First-principles data

1L-NbOCl2 in the NbOI2-type phase, at +4% strain along the halogen-bridged axis with the other axis held, in a form with the cell's two metals shifted opposite ways, on the polar form's lattice
functional: r²SCAN+rVV10
remark: not checked against measurements
energy relative to the polar phase: 5.75 meV per 8-atom cell